Calculated properties

[r²SCAN with HSE06 band edges] BaSi4O9 (space group P321), interstitial Si: emission width at 300 K (hole capture at charge +3) = 1.03 eV
[hybrid DFT (HSE06)] zinc-blende InP (space group F-43m), C on P's site next to Mg on In's site (remark: the host may rearrange around C_P–Mg_In(+2)): metastable transition level above valence band (+2/+1) = 0.16 eV, metastable transition level below conduction band (+2/+1) = 1.19 eV
[DFT (r2SCAN)] C15 Rh₂Y, (111) surface plane, terminated by a half-occupied layer of Rh, with Y beneath: surface energy = 1.95 J/m²
[DFT (r2SCAN)] calcium metaniobate (space group Pbcn, #60), neutral oxygen vacancy (V(O)), site 8d at 0.09 0.1 0.6, O-rich: formation energy = 5.78 eV